MgZn3O4 in P3m1, -1.5% biaxial strain in the (10-10) plane, other dimensions held by DFT-PBEsol -> electron band mass 0.21 m0
tetragonal ordered In0.25Ga0.25Al0.5Sb in P-42m, tetragonal by DFT-PBEsol -> electron band mass 0.12 m0
Na2TaNbO6 in R3, +0.5% uniaxial strain along [0001] by DFT-PBEsol -> electron band mass 0.71 m0
monoclinic LiSbO2 in C2/c, monoclinic by DFT-PBEsol -> electron band mass 0.59 m0
YSi2NbO8 in I-4, -0.75% biaxial strain in the (100) plane by DFT-PBEsol (remark: doubtful: the k-points may have missed a band edge, or a crossing of bands) -> electron band mass 4.87 m0
ordered As2Se1.5S1.5, two-dimensional (2D) nanosheet, +2% uniaxial strain along a shortest lattice vector by GLLB-SC -> electron band mass 0.99 m0
triclinic Si3GeN4SeO in P1, triclinic, +0.75% biaxial strain in the (100) plane by DFT-PBEsol (remark: doubtful) -> electron band mass 0.44 m0
Lu2Ga2AlN5 in I4mm by mBJ -> electron band mass 0.38 m0
HfZrGe2O8 in Pm by PBEsol+U -> electron band mass 0.36 m0
orthorhombic Al3AsSb2 in Imm2, orthorhombic by DFT-r2SCAN -> electron band mass 0.38 m0
ordered Sn0.5Ge0.5Se0.25Te0.75, two-dimensional (2D) nanosheet, +0.8% biaxial strain in its plane by rev-vdW-DF2 -> electron band mass 0.35 m0
cubic AlLaO3 in Pm-3m, cubic, -1.5% uniaxial strain along [110] by DFT-PBE -> electron band mass 0.56 m0